At the DFT (r2SCAN) level, Ni incorporated on the Cu sublattice (site 2 of 2) in triclinic BiCuO<sub>2</sub> (P-1) (1 out of 6) shows a total magnetic moment per cell of 1 Bohr magnetons and a largest on-site spin moment of 0.927 Bohr magnetons.
According to hybrid DFT (HSE06), monoclinic Al<sub>6</sub>N<sub>2</sub>P<sub>3</sub>As (Cm) has a calculated largest gap near E<sub>F</sub> of 1.385 eV and a calculated E<sub>LUMO</sub> − E<sub>HOMO</sub> of 1.385 eV.
According to hybrid DFT (HSE06), Cd2ZnS2Te (P3m1) has a calculated VBM–CBM gap of 0.5 eV.
At the hybrid DFT (HSE06) level, tetragonal Pt<sub>12</sub>WMg<sub>3</sub> (P4/mmm) shows a density of states within about 0.4 eV of the Fermi energy of 0.519 states/eV per atom.
At the hybrid DFT (HSE06) level, the (1 1 0) face of B1 neptunium monotelluride (slab thickness = 8.6 Å) shows a calculated VBM–CBM gap of 0.0 eV.
According to DFT-PBEsol, the (1 1 0) face of orthorhombic HfScGe<sub>4</sub> (Amm2) (slab thickness = 8.0 Å) has a density of states within about 0.2 eV of the Fermi energy of 0.485 states/eV per atom.
At the DFT (r2SCAN) level, rhombohedral Al<sub>2</sub>InSc<sub>4</sub>N<sub>7</sub> (R-3m) shows a lattice parameter a of 3.119 Å and a length of lattice vector c of 53.24 Å.
At the DFT-PBEsol level, rhombohedral AgRbF<sub>2</sub> (R-3m) shows a static relative permittivity of 4.
At the r2SCAN+rVV10 level, B substituting for N (next to 3 Ta and 3 V) in Ta2NbVN4 (P-6m2) (1 in 16) shows an energy of substitution of 3.2 eV.
At the hybrid DFT (HSE06) level, a two-dimensional (2D) nanosheet of Si<sub>2</sub>Se shows a calculated largest gap near E<sub>F</sub> of 0.700 eV and a calculated E<sub>LUMO</sub> − E<sub>HOMO</sub> of 0.700 eV.
According to hybrid DFT (HSE06), the (0 1 0) face of monoclinic HgMgS<sub>2</sub> (Cm) (slab thickness = 4.1 Å) has a calculated VBM–CBM gap of 3.1 eV.
According to optPBE-vdW, a neutral Ni vacancy (site 2 of 3) in CoNi7 (P-6m2) (24-atom cell) has a density of states within about 0.4 eV of the Fermi energy of 1.532 states/eV per atom, a spin polarisation in the vicinity of the Fermi level of -68.33 %, a total magnetic moment per cell of 17.34 Bohr magnetons and a largest on-site spin moment of 1.781 Bohr magnetons.